Simulation summary

According to rVV10, a sheet of Ti₂ZrMoTe₈ in P2/m, No. 10 (1-layer-thick film) (remark: not the ground state; doubtful) has a spin polarization near E_F of 0.08 %.
At the MS0 level, a neutral missing indium atom (next to 3 Ag, 12 Cu and 1 In) in AgCu₈In₃ in Cm, No. 8 (relative to the pure elements, supercell of 36 atoms) (remark: doubtful: it includes the strain energy of another functional's geometry) shows a defect formation enthalpy ΔH_f of 1.82 eV.
According to TM, an Y₃Au₂Ag₃(101̄0) slab in P6̄2m, No. 189 (19.1 Å thick film) (remark: doubtful: it includes the strain energy of another functional's geometry) has a surface energy of 1.58 J/m².
At the PET-MAD-S 1.6 (machine-learned potential) level, a Cu₅Al₄(110) slab in I4/mmm, No. 139 (5.6 Å thick film) shows a surface energy of 1.43 J/m².
At the PBEsol level, ordered Ga₀.₅Al₀.₅P₀.₅As₀.₅ in P3m1, No. 156 shows a calculated bandgap of 1.07 eV.
According to MACE-MPA-0 (machine-learned potential), ordered Ga₆Te₀.₅Se₂.₅S₂ in P2/m, No. 10 has a bulk modulus K of 41 GPa.
At the r²SCAN level, a neutral carbon interstitial defect in ScMo₂Al₄ in I4/mmm, No. 139 (relative to the pure elements, supercell of 28 atoms) shows a defect formation enthalpy ΔH_f of 1.30 eV.
At the GAM level, ScCoTiSi₂ in C2/m, No. 12 shows a DOS near E_F (about ±0.2 eV) of 0.639 states/eV per atom.
According to MS-PBEl, HfAu₅ in Cmmm, No. 65 has a calculated bandgap of 0.00 eV.
According to r²SCAN, a TiMnRhCo(110) slab in F4̄3m, No. 216 (6.3 Å thick film) (remark: doubtful) has a magnetization M of 1.18 μ_B/atom.
According to BEEF-vdW, ordered MgGa₀.₅AlIn₀.₅O₄ in Cm, No. 8 has an effective mass of electrons of 0.31 m_0.
According to HSE06, a neutral missing silicon atom (site 1 of 2) in La₈Si₅As in I4̄, No. 82 (relative to the pure elements, supercell of 28 atoms) (remark: doubtful: it includes the strain energy of another functional's geometry) has a defect formation enthalpy ΔH_f of 2.31 eV.
At the LDA level, Mg₂Y₃Sc in P4/mmm, No. 123 shows a calculated bandgap of 0.00 eV.
According to PET-OMat-S (machine-learned potential), Pd2AuZn3 in P4/mmm has an elastic constant C44 of 51.68 GPa and a Poisson's ratio (Voigt–Reuss–Hill average) of 0.381.
At the HISS level, a sheet of CaSb₂F₁₂ shows a calculated largest eigenvalue gap in the neighborhood of the Fermi level of 8.755 eV and a calculated HOMO-LUMO gap of 8.755 eV.
At the optB88-vdW level, antimony replacing bismuth in kawazulite (Bi₂Te₂Se) (1/14 substitution) shows a substitutional energy of 0.35 eV.